Calculated properties

DD-PBE0 gives oxygen interstitial (O_i) in a-In-Ga-Zn-O with In:Ga:Zn = 1:3:6 (relative to (1/2)O₂ with E_F at the CB minimum, site whose relaxed q = 0 state is a peroxy group, bonds in Å: first O to Ga 1.88 and Zn 2.04, second O to Ga 1.99 and Zn 2.00) (remark: a learned potential made the glass; not checked against measurements, and a related check on crystals missed; a single hole may be bound too weakly; one site in one model; a lower form of another sort isn't counted) a ΔE_f (charge -1) of 0.37 eV.
rev-vdW-DF2 predicts that atomic Al adsorbed on Rh(111) (remark: this method missed its lab check) has a formation energy with respect to Al(s) of -1.11 eV.
optB88-vdW//rev-vdW-DF2 predicts that CH3CHCH adsorbed on Al-terminated Al3Ti(110) (remark: the same calculation in rev-vdW-DF2 missed its lab check) has a formation energy (reference species: CH₄(g), H₂(g)) of 2.60 eV.
optB88-vdW//rev-vdW-DF2 gives H adatom on Mo(110) precovered with 10.7 O atoms per nm² (1.12 nm² surface supercell) (remark: the same calculation in rev-vdW-DF2 missed its lab check on clean surfaces; the layer rearranges into a lower form than its reference; the layer has a lower arrangement that the search missed) a formation energy relative to H₂(g) of -0.43 eV and a change in adsorption energy relative to the clean surface (positive = weaker binding) of 0.24 eV.
HSE06 predicts that F on O's site in amorphous In-Ga-Zn oxide (In:Ga:Zn = 2:1:1) (at an O site originally bonded to Ga at 1.84 Å, Zn at 1.86 Å, In at 2.14 Å, Fermi level at the conduction band minimum, against ½F2 and ½O2) (remark: a learned potential made the glass; not checked against measurements; one site in one model; in a larger cell the conduction band may take its electrons; includes a lasting rearrangement of the glass) has a ΔE_f (charge -1) of 0.66 eV.
HSE06 gives HfO₂/GaN(0001) interface with a nearby oxygen vacancy (a-HfO₂/GaN(0001) Ga-face, interface 1, 2.5 Å into the a-HfO₂, site bonded to 3 Hf, E_F = E_VBM(GaN), O₂ molecule reference) (remark: one site in one model; the defect moves or rebonds away from this site; not checked against measurements) a ΔE_f, charge state 0 of 4.62 eV.
rev-vdW-DF2 predicts that CCHO adsorbed on the Ru (101̄1) facet (remark: this method missed its lab check) has a formation energy (gas-phase references: CH₄, H₂O, H₂) of 1.67 eV.
HSE06 (relaxed in HSE06) gives O interstitial in amorphous In-Ga-O (In:Ga = 2:1) (at a site where it rests at charge 0 as a peroxide ion, with O bonded to In at 2.18 Å, In at 2.23 Å, In at 2.26 Å, and O bonded to In at 2.17 Å, In at 2.43 Å, In at 2.56 Å, Fermi level at the conduction band minimum, against ½O2) (remark: a learned potential made the glass; not checked against measurements, and a related check on crystals missed; one site in one model) a ΔE_f (charge 0) of 1.14 eV, a ΔE_f (charge -1) of 0.78 eV and a ΔE_f (charge -2) of -0.47 eV.
rev-vdW-DF2 predicts that CHCHCHCC(ads) on CoSi₂(111) with Si termination (remark: this method missed its lab check) has a formation energy (reference species: CH₄(g), H₂(g)) of 6.74 eV.
r2SCAN+rVV10//rev-vdW-DF2 predicts that Ir(C2H4)Cp adsorbed on Al/Ir-terminated IrAl(110) (remark: the same calculation in rev-vdW-DF2 missed its lab check) has a ΔE_f (vs. Ir(s), CH₄(g), H₂(g)) of 7.42 eV.
r2SCAN gives an O₂ molecule at an interstitial site in amorphous InGaZnO with an In:Ga:Zn ratio of 10:1:1 (E_F = E_C, O₂ gas reference, site bordering a void, molecular O₂ with S = 1 for q = 0, O–Zn bond length 2.49 Å, other O without metal bonds) (remark: a learned potential made the glass; not checked against measurements, and a related check on crystals missed; without dispersion; one site in one model; includes a lasting rearrangement of the glass) a ΔE_f (charge -1) of 0.45 eV and a ΔE_f (charge -2) of -0.16 eV.
HISS gives an interstitial O2 molecule in amorphous In-Ga-Zn oxide (In:Ga:Zn = 5:1:3) (at a site beside a void where it rests at charge 0 as a triplet O2 molecule, with O bonded to Zn at 2.47 Å, In at 2.64 Å, and O bonded to Zn at 2.40 Å, Fermi level at the conduction band minimum, against O2 gas) (remark: a learned potential made the glass; not checked against measurements, and a related check on crystals missed; without dispersion; one site in one model) a ΔE_f (charge 0) of 1.83 eV and a ΔE_f (charge -2) of -0.51 eV.
RPBE//rev-vdW-DF2 gives IrO adsorbed on the Ir (211) facet (remark: the same calculation in rev-vdW-DF2 missed its lab check) a ΔE_f (vs. Ir(s), H₂O(g), H₂(g)) of 0.29 eV.
rev-vdW-DF2 predicts that OSiO adsorbed on Si-terminated TaSi2(10-12) (remark: this method missed its lab check) has a formation energy (gas-phase references: H₂O, SiH₄, H₂) of -2.58 eV.
DD-PBE0 predicts that amorphous InGaZnO₄ with one O atom replaced by N (E_F = E_CBM, chemical potentials from ½N₂ and ½O₂, O site with bonds of 1.85 Å to Ga, 2.05 Å to Zn, and 2.16 and 2.55 Å to In before substitution) (remark: a learned potential made the glass; not checked against measurements, and a related check on crystals missed; a single hole may be bound too weakly; one site in one model) has a ΔE_f (charge 0) of 4.65 eV.
optB88-vdW//rev-vdW-DF2 gives adsorbed MoF on β-phase Mo₂N(001) with a mixed Mo–N termination (remark: the same calculation in rev-vdW-DF2 missed its lab check) a ΔE_f (vs. Mo(s), HF(g), H₂(g)) of -0.26 eV.